Simulation summary

Formula; Symmetry; System; Method; Result
KO₄RbW; #12; -; GGA-PBEsol; formation energy -2.21 eV/atom
LaO₂TeY; #129; temperature: 300; Boltzmann equation in PET-MAD, on a structure that the potential relaxed and DFT didn't; "share of the lattice thermal conductivity that is tunnelling between modes at 300 K by the Boltzmann equation in a learned potential 2 %; share of the heat-carrying phonons' scattering that is by four-phonon collisions at 300 K by the Boltzmann equation in a learned potential 10 %; free path beyond which half of the heat is carried at 300 K by the Boltzmann equation in a learned potential 25.2 nm"
AgBi₃K; #107; -; r²SCAN; "density 7.65 g/cm³; energy above competing phases 79 meV/atom; cohesive energy 2.25 eV/atom; states at Fermi level 0.31 per eV per atom"
BiF₄K; #123; -; r²SCAN; net magnetic moment 0.00 μB/atom
ClNbO₄; #4; -; HSE; theoretical least direct gap 3.73 eV
Hg₂IN; #227; -; r2SCAN+rVV10; "density-of-states mass of the electrons 0.21 mₑ; electron mass in the lightest direction 0.22 mₑ; electron mass in the heaviest direction 0.22 mₑ; electrons' distance to the next band at their edge 2.09 eV; density-of-states mass of the holes 7.77 mₑ; hole mass in the lightest direction 2.47 mₑ"
InPYb₃; #123; -; r²SCAN; net magnetic moment 0.00 μB/atom
Cs2OsO2F4; I4/mmm; -; G₀W₀@r2SCAN (with r2SCAN's spin-orbit coupling added); "theoretical least direct gap by G0W0 with spin-orbit coupling 5.12 eV; theoretical excess of the least direct gap over the band gap by G0W0 with spin-orbit coupling 0.00 eV"